First-principles data

At the HSE level, a neutral missing astatine atom (V_At) (site 2 of 4) in CdAt3 [C2] (32 atoms/cell) shows a calculated largest gap near E_F of 2.053 eV, a cell spin magnetic moment of 1 μ_B and a highest spin moment of any atom of 0.207 μ_B. At the r2SCAN+rVV10 level, Li2TlI3 [P-4m2] shows a calculated largest gap near E_F of 3.205 eV and a calculated occupied-unoccupied gap of 3.205 eV. At the DD-RSH-CAM level, Cu2GaAlS4 [I-42m] shows a calculated largest gap near E_F of 2.837 eV and a calculated occupied-unoccupied gap of 2.837 eV. According to HISS, In7AlPAs7 [Pmm2] has a calculated largest gap near E_F of 1.066 eV and a calculated occupied-unoccupied gap of 1.066 eV.